formula & space group & method & remark & elastic constant C$_{11}$ [GPa] & elastic constant C$_{12}$ [GPa] & elastic constant C$_{44}$ [GPa] \\
\hline
NbW$_{3}$ intermetallic & Pm$\bar{3}$m, no. 221 & DFT (PBEsol) & doubtful: the cell is unstable against strain in DFT & -44.72 & 420.9 & -197.1 \\